{"compound": "Au(001) on GaN(11−20) (wurtzite structure)", "method": "r²SCAN+rVV10", "interface distance d_int [Å]": 1.96}
{"compound": "CuZn(110) on Ta3N5(110) (pseudobrookite structure)", "method": "r²SCAN+rVV10", "interface distance d_int [Å]": 1.79}
{"compound": "film of Au(001) on YTaO4(010)", "method": "r²SCAN+rVV10", "interface distance d_int [Å]": 2.36}
{"compound": "film of Co(0001) on SnO(001)", "method": "r²SCAN+rVV10", "interface distance d_int [Å]": 2.33}
{"compound": "film of Co(0001) on BaO-terminated BaSnO3(001)", "method": "r²SCAN+rVV10", "remark": "the interface didn't stay intact", "interface distance d_int [Å]": 1.25}
{"compound": "film of Rh(111) on AlF3(11−20)", "method": "r²SCAN+rVV10", "interface distance d_int [Å]": 2.47}
{"compound": "TiN(001) on LaScO3(100) (orthorhombic perovskite structure)", "method": "r²SCAN+rVV10", "interface distance d_int [Å]": 2.00}
{"compound": "film of Tl(0001) on MgWO4(−111)", "method": "r²SCAN+rVV10", "interface distance d_int [Å]": 2.11}
{"compound": "film of Al(001) on MgF2(110)", "method": "r²SCAN+rVV10", "interface distance d_int [Å]": 1.91}
{"compound": "TiN(001) on LiYF4(112) (scheelite structure)", "method": "r²SCAN+rVV10", "interface distance d_int [Å]": 1.96}
{"compound": "film of Os(0001) on corundum-structured Al2O3(01−12)", "method": "r²SCAN+rVV10", "interface distance d_int [Å]": 2.12}
{"compound": "film of W(110) on Zr-terminated SrZrO3(101)", "method": "r²SCAN+rVV10", "interface distance d_int [Å]": 1.75}
{"compound": "film of Pt3Sn(111) on MoO3(100)", "method": "r²SCAN+rVV10", "interface distance d_int [Å]": 2.15}
{"compound": "Pb(111) on CeO2(111) (fluorite structure)", "method": "r²SCAN+rVV10", "interface distance d_int [Å]": 2.43}
{"compound": "Bi(0001) on TaN(110) (rock salt structure)", "method": "r²SCAN+rVV10", "interface distance d_int [Å]": 2.59}
{"compound": "film of Cu(111) on MgTiO3(10−14)", "method": "r²SCAN+rVV10", "interface distance d_int [Å]": 1.65}
{"compound": "Cu3Au(111) on Ta2O5(111) (B-type pentoxide structure)", "method": "r²SCAN+rVV10", "interface distance d_int [Å]": 1.89}
{"compound": "film of Cu(001) on baddeleyite-structured ZrO2(−111)", "method": "r²SCAN+rVV10", "interface distance d_int [Å]": 1.66}
{"compound": "TiAl(101) on NbC(001) (rock salt structure)", "method": "r²SCAN+rVV10", "interface distance d_int [Å]": 1.58}
{"compound": "film of TiAl(101) on La2SiO5(−101)", "method": "r²SCAN+rVV10", "interface distance d_int [Å]": 1.51}
{"compound": "film of Tl(0001) on BaWO4(101)", "method": "r²SCAN+rVV10", "interface distance d_int [Å]": 2.92}
{"compound": "film of Ni(111) on rock salt-structured TaN(110)", "method": "r²SCAN+rVV10", "interface distance d_int [Å]": 2.01}
{"compound": "film of Au(111) on YF3(010)", "method": "r²SCAN+rVV10", "interface distance d_int [Å]": 2.77}